Compound  Symmetry  Case  Method  Remark  Static dielectric constant κ  observed
Zn$_2$As$_3$Br  C2/c  -  r2SCAN+D3(BJ)-ATM  -  12.9  -
BaSr$_3$S$_4$  Cmmm  -  DFT-r2SCAN  -  11.4  -
K$_2$Li$_2$ThO$_4$  C2/m  (001) biaxial strain, ε$_∥$ = -2.25%, ε$_⊥$ = 0  DFT-r2SCAN  -  9.5  -
ZnTe  -  ε_[111] = -0.8%, uniaxial  DFT-PBEsol  doubtful  11.4  unstrained ZnTe (cubic, F-43m): static permittivity 10.4 (300 K)
Sr$_3$Ca$_3$GeO$_8$  C2/m  biaxial ε$_∥$ = +1.5%, (001) plane  DFT-PBEsol  -  18.5  -
RbGaH$_4$  F$\bar{4}$3m  cell parameters taken from CsGaH$_4$  DFT-r2SCAN  -  8.2  -
Ruddlesden–Popper Sr$_3$Ti$_2$O$_7$  -  biaxial ε$_∥$ = -0.8%, (001) plane  DFT-PBEsol  -  81.0  unstrained Sr3Ti2O7 (I4/mmm): static permittivity 57.9 (ceramic, at 2.5 GHz)
NbVO5  Ama2  +3.6% biaxial strain in the (001) plane  r2SCAN+D3(BJ)-ATM  -  12.2  -
La$_2$Br$_4$ICl  Amm2  shear strain of +2.4% between the [010] and [100] directions  DFT-PBEsol  -  8.7  -
PbSi$_5$C$_6$  P$\bar{4}$m2  -  DFT-PBEsol  doubtful  12.3  -
Ba2CaCl6  P-62m  on the lattice of Ba2SrCl6  r2SCAN+D3(BJ)  -  12.4  -
BeZn$_4$Se$_5$  I$\bar{4}$m2  -  DFT-PBEsol  -  9.8  -
Cs$_4$Cd$_2$Se$_3$S  Cm  -  DFT-PBEsol  -  9.6  -
Y$_2$ScAg$_3$O$_6$  C2/m  -  DFT-r2SCAN  -  10.8  -
La$_2$Pb$_2$S$_3$OCl$_2$  Pm  -  DFT-r2SCAN  -  11.3  -
Li$_2$PbCl$_4$  C2/m  -  DFT-r2SCAN  -  9.4  -
CsBe$_4$P$_3$  P4/mmm  ε_[100] = +1%, uniaxial  DFT-PBEsol  doubtful  15.8  -
Cs$_2$NaAlF$_6$  Fm$\bar{3}$m  -  r2SCAN+D3(BJ)  -  6.4  -
PNS  P3$_2$  -  DFT-r2SCAN  -  10.2  -
NiAs-type MgTe  P63/mmc  +3% biaxial strain in the (11-20) plane  DFT-PBEsol  -  22.7  unstrained MgTe (β, wurtzite, P63mc): static permittivity 6.1
Be$_4$SiC$_3$N$_8$  C2  -  DFT-r2SCAN  -  8.4  -
KCdPO$_4$  I$\bar{4}$  -  DFT-PBEsol  -  8.0  -
CdZn$_3$Te$_2$Se$_2$  Pmm2  -  DFT-PBEsol  doubtful  11.6  -
Mg3Hf2TiIr3Al3  Imm2  -0.75% biaxial strain in the (001) plane  DFT-PBEsol  doubtful  36.4  -
Be$_4$SO$_3$  Cm  -  DFT-PBEsol  -  10.3  -
Li$_2$AlGaSe$_4$  I$\bar{4}$  -  DFT-PBEsol  -  8.1  -
CsBiSTe  R3m  -  DFT-PBEsol  -  31.9  -
SrZn2F6  C2/m  +2.4% biaxial strain in the (001) plane  DFT-PBEsol  -  8.4  -
LaCoPoO$_6$  P312  biaxial ε$_∥$ = +1.5%, (0001) plane  DFT-PBEsol  doubtful  19.9  -
CsRbSbF$_5$  Amm2  -  DFT-r2SCAN  -  7.2  -
SrMg$_2$H$_6$  P4/mmm  -  DFT-PBEsol  -  9.6  -
RbTaF$_6$  Fm$\bar{3}$m  ε_[001] = -1%, uniaxial  SG4  -  3.6  -